With r2SCAN+rVV10, we obtain for a short-circuited Mo(110)/wurtzite Al0.67Sc0.33N(0001)/Mo(110) capacitor (8 cation planes thick, ordered alloy with zigzag chains of the rarer cation, bcc Mo strained to fit the film, single domain, with Ti in place of the metal of the electrode's first plane at its top interface, polarized away from the top interface, at the interface that the polarization points away from) (remark: not checked against measurements) an areal density of contacts from the film's Sc to the electrode's Ti of 15.7 per nm², a shortest length of contacts from the film's Sc to the electrode's Ti of 2.72 Å and a mean length of contacts from the film's Sc to the electrode's Ti of 3.26 Å.